Calculated properties

Task: estimate the PBE result for orthorhombic BaSrSnTiO6 (Pmm2).
Answer: avg. distance from Sr to its 12 NNs 2.880 Å